* AuCuCoSn (P3m1), at 15 GPa: hybrid DFT (HSE06) density of states within about 0.2 eV of the Fermi energy 0.255 states/eV per atom, mean magnitude of the group velocity on the Fermi surface 6.767 10⁵ m/s
* GaBNAs (No. 187), +0.5% equibiaxial strain in (0001): DFT (LDA) V/N 15.6 Å³ per atom
* RhV (No. 221), using the VCo cell parameters: hybrid DFT (HSE06) (remark: doubtful; without LO-TO splitting) maximum zone-center phonon frequency (no LO-TO splitting) 261 1/cm
* ordered Cd<sub>0.2</sub>Hg<sub>0.8</sub>Te (No. 44): DFT-PBEsol arithmetic mean of the Voigt and Reuss shear moduli 14.09 GPa, E<sub>Hill</sub> 37.99 GPa, Poisson's ratio from the Hill-averaged bulk and shear moduli 0.349, polycrystalline P-wave velocity 2.845 km/s, polycrystalline transverse sound velocity 1.372 km/s, Debye temperature from elastic constants 141.1 K [expt.: Cd0.2Hg0.8Te (alloy, F-43m): Young's modulus 48.1 GPa (single crystal, (111) face, Bridgman-grown)]
* MgAlSiN3 (P21): hybrid DFT (HSE06) ρ 3.200 g/cm3, avg. NN distance r<sub>NN</sub> 1.811 angstrom, unit-cell edge length a 5.443 angstrom, b 4.896 angstrom, unit-cell parameter c 5.455 angstrom, angle β between the conventional lattice vectors a and c 119.9 degrees
* ordered CdS<sub>0.2</sub>Se<sub>0.4</sub>Te<sub>0.4</sub> (No. 160): PET-MAD-S 1.6 (machine-learned potential) arithmetic mean of the Voigt and Reuss shear moduli 27.42 GPa, E<sub>Hill</sub> 71.32 GPa, Poisson's ratio from the Hill-averaged bulk and shear moduli 0.300, polycrystalline P-wave velocity 3.740 km/s, polycrystalline transverse sound velocity 1.997 km/s, Debye temperature from elastic constants 229.2 K
* La<sub>3</sub>YLu<sub>2</sub>Sb<sub>3</sub>Bi<sub>3</sub> (No. 8): DFT (r2SCAN) density of states within about 0.4 eV of the Fermi energy 0.126 states/eV per atom, highest phonon frequency at q = 0 for the cell used in the calculation 153.5 1/cm, mixing energy relative to LaYSbBi and LaLuSbBi in the R3m structure 1.146 meV/atom
* ordered In<sub>0.5</sub>Al<sub>0.5</sub>P (No. 115), -3% equibiaxial strain in (100): DFT-PBEsol (remark: doubtful) static ε<sub>r</sub> 11.9
* ordered PdNiGe<sub>0.5</sub>Si<sub>0.5</sub> (No. 99): WC theoretical band gap 0.00 eV
* BiMoBaO<sub>6</sub> (No. 149): DFT-PBEsol V/N 16.4 Å³ per atom
* Ga<sub>3</sub>Ir<sub>2</sub>Ti<sub>3</sub> (No. 189), using the Ti<sub>3</sub>Co<sub>2</sub>Ga<sub>3</sub> cell parameters: HSEsol density of states within about 0.2 eV of the Fermi energy 0.166 states/eV per atom
* AgCo<sub>2</sub>Zr<sub>2</sub> (No. 71), +1.5% equibiaxial strain in (001): HSEsol V/N 16.6 Å³ per atom
* W2IrCo (Pmmm): TM V/N 13.9 Å³ per atom
* MgBaTe<sub>2</sub> (No. 166): PET-MAD-S 1.6 (machine-learned potential) V/N 33.9 Å³ per atom
* Ru2CuZn (P4mm): r²SCAN+rVV10 bulk modulus K 215 GPa
* 3R-WS<sub>2</sub>: DFT (LDA) theoretical smallest valence-to-conduction band gap at the same k-point 1.972 eV [expt.: smallest direct gap 2.06 eV (3R, 77 K, A exciton transition energy, exciton binding not added)]
* Mo<sub>2</sub>CrNa<sub>3</sub>O<sub>6</sub> (No. 12): hybrid DFT (HSE06) (remark: not the ground state) maximum local spin moment 2.530 μB
* Li<sub>2</sub>Ge (No. 63): hybrid DFT (HSE06) density of states within about 0.2 eV of the Fermi energy 0.189 states/eV per atom, arithmetic mean of the Voigt and Reuss shear moduli 23.07 GPa, E<sub>Hill</sub> 57.60 GPa, Poisson's ratio from the Hill-averaged bulk and shear moduli 0.248, polycrystalline P-wave velocity 4.712 km/s, polycrystalline transverse sound velocity 2.727 km/s
* Sr<sub>2</sub>SeI<sub>2</sub> (No. 164): DD-PBE0 theoretical band gap 4.69 eV
* K4HClBr2 (P2/m): SevenNet-0 (machine-learned potential) enthalpy of formation -1.46 eV/atom
* zinc-blende AlSb, -2.4% equibiaxial strain in (001): rSCAN energy relative to the unstrained structure 9.944 meV/atom, average in-plane stress (σ<sub>xx</sub> + σ<sub>yy</sub>)/2 (tensile > 0) -2.297 GPa
* SnInCu (No. 186): PET-OMat-S (machine-learned potential) frequency of the lowest Γ-point optical mode (negative values denote imaginary frequencies) 48.64 1/cm
* ordered Mg<sub>0.25</sub>Cd<sub>0.5</sub>Hg<sub>0.25</sub>Se (No. 121): DFT-PBEsol enthalpy of formation -0.63 eV/atom
* CsH2I (Pmmn): DFT (r2SCAN) unit-cell edge length a 5.500 angstrom, b 5.694 angstrom, unit-cell parameter c 8.097 angstrom, ρ 3.429 g/cm3, avg. NN distance r<sub>NN</sub> 1.979 angstrom